Simulation summary

formula; system; functional; remark; stable charge across the gap of amorphous In3GaZn2O8 [e]
an O vacancy near the interface of amorphous HfO2 on amorphous In3GaZn2O8; 3.3 Å into the amorphous HfO2 from interface 1, at a site bonded to 4 Hf; DFT-r2SCAN; "one site in one model; shallow levels aren't counted; a nearby site is lower; a lower state of another sort isn't counted; includes a wider rearrangement of the stack; a lower structure may be missing"; 2
interstitial H near the a-Al₂O₃/a-In₃GaZn₂O₈ interface; within amorphous In₃GaZn₂O₈, 2.8 Å off interface 1, attached to 1 O in charge state q = +1, to 1 In and 1 Zn in charge state q = -1; HISS; "one site in one model; shallow levels aren't counted; its depth differs with its charge"; 1